| Compound | Space group | Case | Theory | Average phonon linewidth as a percentage of frequency at 300 K from a BTE calculation at the HSE06 level [%] | Relative weight of the Wigner coherence term in κ_lat at 300 K (BTE with the HSE06 hybrid functional) [%] |
|---|---|---|---|---|---|
| calcium chromate(V) (Ca₃Cr₂O₈) | C2/c, No. 15 | temperature: 300 | Boltzmann equation in the hybrid HSE06 | 4.26 | 39.10 |
| PdF2-type cobaltous fluoride | - | temperature: 300 | Boltzmann equation in the hybrid HSE06 | 3.14 | 10.41 |
| nickel(II) dichromate (NiCr₂O₇) | P2₁, No. 4 | temperature: 300 | Boltzmann equation in the hybrid HSE06 | 4.14 | 24.59 |
| delafossite copper(I) ferrite | R-3m, No. 166 | temperature: 300 | Boltzmann equation in the hybrid HSE06 | 1.90 | 0.74 |